Q: What does r2SCAN+rVV10 give for the β-Si3N4(0001) surface bearing 6.0 OH and 6.0 NH per nm², with 2.7 HCl per nm² adsorbed (in-plane supercell area: 1.50 nm2) (remark: a rebuilt layer, which a real surface needn't reach; the starting surface has a lower form)?
A: The ⟨q_Bader⟩, added H, CN_N = 1 is 0.47 e and the d_H-N (avg.), added H bound to 1 N is 1.030 Å.

Task: estimate the binary-encounter-Bethe (BEB) theory on G0W0 levels//ωB97X-D3(BJ) result for gaseous MoCpCl (name: chloro(cyclopentadienyl)molybdenum) (remark: not checked against measurements).
Answer: electron-impact TICS at 8 eV 0.339 Å², electron-impact TICS at 10 eV 1.24 Å², electron-impact TICS at 12 eV 2.69 Å², electron-impact TICS at 15 eV 5.58 Å², electron-impact TICS at 20 eV 10.3 Å² and electron-impact TICS at 30 eV 16.6 Å²

Task: estimate the HSE06-D3(BJ)//r2SCAN+rVV10 with a ωB97M-V cluster correction result for the reaction CH3(g) + H* → CH4(g) (abstraction by a radical) at a surface Ge atom on H-covered Ge(001)-2×1 (2.56 nm² cell) (remark: r2SCAN+rVV10 missed its lab check on barriers).
Answer: activation energy with respect to the adsorbed reactant 0.12 eV, TS energy vs. separated reactants -0.05 eV, backward barrier from the adsorbed products 1.72 eV and overall activation energy, largest rise from any state to a later one, with desorption included 0.15 eV

Q: What does DFT-PBEsol give for the band of the bend of SiH bonded to three Si (4 modes per cell) at the reacting site before the step Br* + H* → HBr(g) (at two bonded surface atoms (Ge-Br and Ge-H)) on Si(110) covered with hydrogen except at the reacting site (slab model with a cell area of 1.3 nm²) (remark: not checked against measurements)?
A: The I_IR per cell (E ⊥ surface) is 1.4 km/mol.

Task: estimate the ωB97M-V//ωB97X-D3(BJ) result for the gas-phase dissociation Y(NMe2)2(OH)⁺ → Y(NMe2)(OH) + NMe2⁺ (rearranged) (remark: not checked against measurements).
Answer: dissociation energy (T = 0 K) 2.38 eV

Task: estimate the r2SCAN on HSE06 geometries result for calcium on the gallium site neighboring indium on the gallium site in monoclinic gallia (charge +1, spin 1, on the Ga site with 6 O at a mean 2.00 Å and the Ga site with 6 O at a mean 2.00 Å, about C1 symmetry, nucleus: Ga with 4 O at 1.80 to 1.90 Å, 3.88 Å from the atom with the most spin).
Answer: ⁶⁹Ga quadrupole coupling constant 30.2 MHz and site spin magnetisation (Voronoi-cell integration) -0.006 electrons

Q: What does hybrid DFT (HSE06) give for an N vacancy near the interface of amorphous Al2O3 on amorphous Si3N4 (1.2 Å into the amorphous Si3N4 from interface 2, at a site bonded to 3 Si) (remark: one site in one model; the defect moves or rebonds away from this site; this method missed its lab check)?
A: The disproportionation energy U_eff for 2 D^q → D^(q+1) + D^(q−1), q = 0 is -0.30 eV.

Task: estimate the DFT (r2SCAN) result for fluorine on the carbon site neighboring titanium on the silicon site in 4H-carborundum (4H polytype, charge +1, on the C site with 4 Si at 1.88 to 1.90 Å and the Si site with 4 C at 1.88 to 1.89 Å, atom: F with 2 Si at 1.85 Å and 1 Ti at 2.14 Å, part of the defect).
Answer: F Bader charge q (ground state) -0.97 e

Task: estimate the harmonic transition-state theory on optB88-vdW//rev-vdW-DF2 result for the formation of 2 O* from surface-bound O2 on the (111) facet of Ir with 1.2 Cp rings per nm² already adsorbed (periodic surface cell of 1.61 square nanometres) (remark: the same calculation in rev-vdW-DF2 missed its lab check on clean surfaces' barriers).
Answer: log10 k_fwd (s⁻¹) at 200 °C 12.3, log10 k_fwd (s⁻¹) at 300 °C 12.4, log10 k_fwd (s⁻¹) at 400 °C 12.5 and log10 of the reverse rate constant in s⁻¹ at 300 °C, per site at unit coverages -7.0

Task: estimate the TASK on r2SCAN+rVV10 geometries result for a shorted capacitor of polar (Pca21) ZrO2 (001) between Mo(110) electrodes (8 cation planes thick, bcc Mo strained to fit the film, abrupt single-domain model, polarization counted from cubic fluorite, with 1/2 F added for each outermost cation at its top interface) (remark: not checked against measurements).
Answer: change in mean electron barrier of both interfaces on polarization reversal (P_up − P_down) 0.04 eV

Q: What does ωB97M-V//ωB97X-D3(BJ) give for an intermediate of the gas-phase insertion ScBr3 + SiF2 → Sc(SiBrF2)Br2 (singlet, with both the old and the new bonds) (remark: not checked against measurements)?
A: The 298 K enthalpy referenced to the isolated reactants is -97.9 kJ/mol.

Q: What does PBEsol on rescaled r2SCAN geometries give for a free-standing 1.75 nm thick (0001) film of TaSi2 (space group P6222) (8 atomic layers, 300 K, current along [10-10]) (remark: not checked against measurements)?
A: The ballistic conductance normalised to width is 9.86 G₀/nm, the specific ballistic conductance G_b/A is 0.438 ×10¹⁵ S/m², the ballistic G/A as a fraction of the bulk value is 1.22 and the (σ/τ)/(σ/τ)_bulk at equal constant τ is 0.858.

Task: estimate the binary-encounter-Bethe (BEB) theory on G0W0 levels//ωB97X-D3(BJ) result for gaseous MoCl3(OtBu) (name: (tert-butoxo)trichloromolybdenum) (remark: not checked against measurements).
Answer: electron-impact TICS at 10 eV 0.211 Å², electron-impact TICS at 12 eV 0.704 Å², electron-impact TICS at 15 eV 3.72 Å², electron-impact TICS at 20 eV 10.2 Å², electron-impact TICS at 30 eV 19.3 Å² and electron-impact TICS at 50 eV 26.5 Å²

Task: estimate the HSE06-D3(BJ)//r2SCAN+rVV10 result for the reaction Zr* + THF(g) → Zr(THF)* at the added Zr atom (originally bonded to 6 F) on β-ZrF4(100) with one added ZrF4 unit (1.54 nm² cell) (remark: not checked against measurements).
Answer: energy of reaction for ligand uptake -1.46 eV

Task: estimate the RPBE//rev-vdW-DF2 result for the reaction Ti(N(CH3)2)3(Cp)* → Ti(cyclo[CCHCHCHCH])(N(CH3)2)3* + H* on Si-terminated C54-TiSi2(111) precovered with 7.7 CH3 per nm² (periodic surface cell of 1.82 square nanometres) (remark: the barrier may be too high, as the path starts above the reactants' lowest state; the surface itself rearranges; the layer rearranges into a higher form than its reference, and a lower one may exist; the clean surface was searched harder than the layer; it binds differently on the clean surface).
Answer: difference in gas-referenced transition-state energy between the covered and clean surfaces (covered − clean) 4.04 eV

Task: estimate the TASK result for an O interstitial near the HfO2/GaN(0001) interface (0.5 Å into the GaN from interface 1, the Ga face, (0001), of GaN against HfO2, bonded to 4 Ga at charge +1, bonded to 1 Ga + 1 Hf + 1 N at charge 0) (remark: one site in one model; shallow levels aren't counted; includes a wider rearrangement of the stack; the defect moves or rebonds away from this site; its depth differs with its charge).
Answer: equilibrium charge state with E_F = E_VBM of GaN 1 e and thermodynamically stable charge state at E_F = E_CBM in GaN 0.00 e

Task: estimate the optB86b-vdW result for a bilayer of H-MoSTe (Te-Mo-S from the bottom) on H-MoSTe (S-Mo-Te from the bottom) in AbA BcB stacking (stacking listed bottom to top, anions in uppercase) (remark: not checked against measurements).
Answer: electrostatic potential of the top vacuum region relative to the bottom one -20.4 mV, interlayer shear mode of rigid layers 16.0 1/cm, rigid-layer LBM frequency 27.5 1/cm, valence band splitting at the K point (top two bands) 36 meV and avg. ESP at upper-layer atoms minus avg. ESP at lower-layer atoms -15.7 mV

Task: estimate the optB88-vdW on rev-vdW-DF2 geometries result for an ordered monolayer of the sulfonic acid C8H18O3S (R-SO3H → RSO3* + ½ H2, R = octyl) on bare Rh(111) (3.22 molecules per nm², 1 per cell) (remark: not checked against measurements).
Answer: SAM formation energy per molecule vs the unfunctionalized surface and gas-phase precursor (negative if exothermic) -1.96 eV

Q: What does harmonic transition-state theory on r2SCAN+rVV10//rev-vdW-DF2 give for the elementary step (CH3)3CNH2* → CH3C(CH2)(CH3)NH2* + H* on Ru(0001) precovered with 1.9 cyclopentadienyl groups per nm² (periodic surface cell of 1.59 square nanometres) (remark: the same calculation in rev-vdW-DF2 missed its lab check on clean surfaces' barriers; may be too fast, as any rise to the separated fragments isn't counted)?
A: The log10 k_fwd (s⁻¹) at 200 °C is 7.0, the log10 k_fwd (s⁻¹) at 300 °C is 7.9 and the log10 k_fwd (s⁻¹) at 400 °C is 8.5.

Task: estimate the HISS result for Al on Zr's site in HfZrO4 (space group Pc) (net spin 2 μB at charge +1 and 1 μB at charge 0) (remark: the same atoms are lower as another defect; the host also self-traps holes; such barriers missed their lab check, and real ones can be far lower).
Answer: classical hole-capture energy barrier from the crossing of the configuration-coordinate curves, initial charge 0 0.02 eV and Marcus barrier for valence-band hole capture by the 0 charge state 0.02 eV

Task: estimate the optB88-vdW//rev-vdW-DF2 result for RuCl2(CO)3* → RuCl(CO)3* + Cl* on Al-terminated RuAl(100) with 3.7 Cl nm⁻² preadsorbed (periodic surface cell of 1.07 square nanometres) (remark: the same calculation in rev-vdW-DF2 missed its lab check on clean surfaces' barriers; the barrier may be too high, as the path starts above the reactants' lowest state; the search may have missed a lower arrangement of the layer).
Answer: E_a from the adsorbed reactant 0.90 eV and apparent activation energy relative to the gas-phase reactant -3.38 eV

Task: estimate the r2SCAN-D4/SMD//B3LYP-D4 result for solution-phase oxidation of the Si-Si linkage of Si(OH)3-Si(SiH3)(GeH3)2 (a molecular cluster representing SiGe) by CH3C(O)OOH in water (extra explicit H2O: 3, etchant: 1 mol/L, reaction type: multistep oxidation) (remark: this method missed its lab check).
Answer: activation free energy at 25 °C (largest rise from the reactants or any earlier minimum) 65.2 kJ/mol and log10 of the Eyring rate constant per bond (s⁻¹) at 25 °C and 1 M etchant 1.4

Q: What does hybrid DFT (HSE06) give for interstitial O in amorphous In-Ga oxide (In:Ga = 1:5) (remark: a learned potential made the glass; not checked against measurements; it may sooner change its charge at most sites; a lower hop is often missed)?
A: The standard deviation over sites of the lowest single-hop barrier (charge 0, the O-O bond passes to another pair of O) is 0.18 eV.

Task: estimate the r2SCAN+rVV10 result for Hf0.5Zr0.5O2 in space group Pca2₁ (No. 29) (ε_xx = ε_yy = -1% referred to the polar phase's (101) plane, this phase's own lowest-energy orientation, one SQS realization, Hf16Zr16O64) (remark: not checked against measurements).
Answer: energy referenced to the polar Pca21 film 0.0 meV per formula unit

Q: What does ωB97M-V/SMD//B3LYP-D4 give for the aqueous cleavage of the Si-O bond of Si(OH)2-O in the ring Si(OH)2O(SiH2O)2 (a cluster model of strained SiO2) by OH⁻ with N(CH3)4⁺ (3 further explicit waters, etchant at 1 mol/L, its parts already together, associative path) (remark: this method missed its lab check)?
A: The electronic energy of the entrance-channel complex relative to the separated-reactant asymptote is -99.8 kJ/mol, the ΔE_elec of TS1 (Si–O formation, 2 H transfers) vs. separated reactants is -43.4 kJ/mol, the electronic energy of the intermediate adduct with respect to the isolated reactants is -90.2 kJ/mol, the electronic energy of the second transition state (Si–O bond breaking) with respect to the isolated reactants is -68.7 kJ/mol and the E_el(product complex) − E_el(separated reactants) is -106.3 kJ/mol.

Q: What does HSE06 ΔSCF on r2SCAN geometries give for an O atom (neighbours Ga at 1.82 Å (which has 3 O), Ga at 1.87 Å (4 O), In at 2.38 Å (5 O); 2.36 Å from the defect) at an O vacancy holding one H (charge +1; as H on metal; the missing O was bonded to 1 In and 2 Ga; nearest metals Ga at 1.9 Å, In at 2.1 Å, Ga at 2.4 Å, Zn at 2.8 Å and In at 3.6 Å) in a-In–Ga–Zn–O with cation ratio In:Ga:Zn = 1:2:1 (remark: not checked against measurements; a learned potential made the glass; without the cell's charged background, about 0.2 eV higher per unit of positive charge)?
A: The E_B(O 1s) − ⟨E_B(O 1s, defect-free film)⟩ is 0.80 eV.

Q: What does DFT (r2SCAN) give for an O atom (bonded to 1 In, 1 Ga and 2 Zn; 3.41 Å from the defect) at an O vacancy (charge +2; the missing O was bonded to 2 In and 2 Zn; nearest metals Zn at 1.8 Å, Zn at 2.0 Å, In at 2.4 Å, In at 2.4 Å and Ga at 3.1 Å) in a-In–Ga–Zn–O with cation ratio In:Ga:Zn = 5:1:3 (remark: not checked against measurements; a learned potential made the glass; includes a lasting rearrangement of the glass; without the cell's charged background, about 0.2 eV higher per unit of positive charge; with the core hole its sign may differ)?
A: The initial-state O 1s core-level binding energy shift relative to the O average in the defect-free film is 0.51 eV and the O 1s BE shift (initial state only, same atom, defective minus pristine) is -0.32 eV.

Q: What does harmonic transition-state theory on optB88-vdW//rev-vdW-DF2 give for the reaction SiO* → O* + Si* on Si-terminated Mo3Si(110) precovered with 11.8 O per nm² (periodic surface cell of 1.35 square nanometres) (remark: the same calculation in rev-vdW-DF2 missed its lab check on clean surfaces' barriers; the layer has a lower arrangement that the search missed; the barrier may be too high, as the path starts above the reactants' lowest state; the saddle has no imaginary mode on a rigid slab; the surface itself rearranges; the layer rearranges into a higher form than its reference, and a lower one may exist; any barrier to entering the layer is left out)?
A: The base-10 logarithm of the reaction probability per incident gas molecule at 300 °C, if not blocked by the layer is 0.0.

Task: estimate the r2SCAN+rVV10 on rev-vdW-DF2 geometries result for an ordered monolayer of the carboxylic acid C9H18O2 (R-COOH → RCOO* + H*, R = octyl, H* on a surface anion) on pristine (110) surface of rutile SnO2 (packing density 2.33 molecules/nm², 1 per supercell) (remark: not checked against measurements; sensitive to the slab's thickness).
Answer: SAM formation energy per molecule vs the unfunctionalized surface and gas-phase precursor (negative if exothermic) -3.44 eV

Q: What does r2SCAN on r2SCAN+rVV10 geometries give for one Ar atom in a-Y2O3 (lowest-energy solute site in one amorphous cell, centred 2.04 Å from the nearest atom of the solute-free host, minimum solute–host separation r(Ar–O) = 2.91 Å) (remark: not checked against measurements; a learned potential made the glass; bonds of the glass change)?
A: The E_sol (vs. free gas, < 0 if bound) is 0.67 eV.

Q: What does HISS give for platinum on the aluminum site in corundum (aluminium oxide) (N↑ − N↓ equivalent to 2 μB at q = -1 and 1 μB at q = -2) (remark: one charge is never the lowest (negative U))?
A: The total mass-weighted distortion ΔQ (-1/-2) is 7.69 amu^½ Å and the peak atomic displacement for the -1/-2 charge-state pair is 0.52 Å.

Q: What does DFT-PBEsol give for the band of the O-H stretch of OH bonded to two Hf (one mode per cell) at the reacting site after the step O-H* + MoO2Cl2 → O-MoO2Cl* + HCl on amorphous HfO2 with 6.7 OH per nm² (1.2 nm² cell) (remark: one small patch, and a learned potential made the glass; the product may have lower forms)?
A: The average interatomic distance in the bonds that stretch is 0.972 Å.